DFT results

Si2TeS3 in Cm was studied in rVV10 (remark: doubtful: the cell and its end members may not have kept one structure), where its energy of mixing from SiS2 and SiTe2 in the Ibam structure equals 26.80 meV/atom.